formula & space group & system & functional & result \\
\hline
orthorhombic iron selenide (Fe2Se3) & No. 59 & - & r²SCAN & current spin polarization along the optimal direction 0.00 %; maximal altermagnetic spin-splitting energy 0.00 eV; average altermagnetic (AM) splitting of opposite-spin bands 0.000 eV; energy by which the lowest altermagnetic ordering is favored over its best non-AM competitor -316.9 meV per magnetic atom \\
monoclinic Ge2S5 & No. 5 & no spin & r2SCAN+rVV10 & theoretical minimum direct energy gap 2.54 eV \\
Al6ON3 & P3m1 & - & r²SCAN & density 3.10 g/cm3; E_compound − E_competing phases 61 meV atom⁻¹; energy of cohesion 5.34 eV/atom; DOS at EF 0.09 per eV per atom \\
Li3NbO3 & Pmn21 & - & r²SCAN & theoretical Eg 1.53 eV \\
LaNiInRuO6 & P42 & - & r2SCAN+U & volume per atom 11.7 Å^3/atom \\
Y2Mn2O5 & C2/m & - & r2SCAN+U & density 4.62 g/cm3; E_compound − E_competing phases 88 meV atom⁻¹ \\
LiLa2In3 & Fmmm & - & r²SCAN & density 6.23 g/cm3; E_compound − E_competing phases 14 meV atom⁻¹; energy of cohesion 3.37 eV/atom; DOS at EF 0.52 per eV per atom \\
orthorhombic AlPO4 & No. 63 & - & HSE06 & theoretical minimum direct energy gap 7.37 eV \\
orthorhombic cobalt palladium germanide (CoPdGe) & No. 63 & - & r²SCAN & E_compound − E_competing phases 96 meV atom⁻¹; energy of cohesion 4.43 eV/atom; DOS at EF 0.32 per eV per atom \\
NaBa2B17C & Cm & (010) surface & r²SCAN & E_surf 2.88 J m⁻² \\
LiBa4MnW2O12 & P3m1 & - & r2SCAN+U & formation energy from the elements -2.75 eV/atom \\
YCuSe2 & P3m1 & - & r2SCAN+rVV10 & G 31 GPa; elastic modulus 81 GPa \\